DFT results

| Formula | System | Theory | Remark | Vacuum-level shift ΔE<sub>vac</sub> from the unmodified surface, with the slab-interior potential as reference [eV] |
|---|---|---|---|---|
| rearranged configuration of a-Si<sub>3</sub>N<sub>4</sub> with surface NH<sub>2</sub> and NH after F-for-NH<sub>2</sub> substitution at 0.9 nm⁻² | in-plane supercell area: 1.16 nm2 | rev-vdW-DF2//r2SCAN+rVV10 | one patch of a glass that a learned potential made | 0.07 |